First-principles data

MACE-MPA-0 (machine-learned potential) predicts that SnSi2CGe2 (Imm2) (remark: doubtful: it relaxed to a cell whose proportions differ from the given one's by over 8%) has a volume of 19.4 Å3/atom.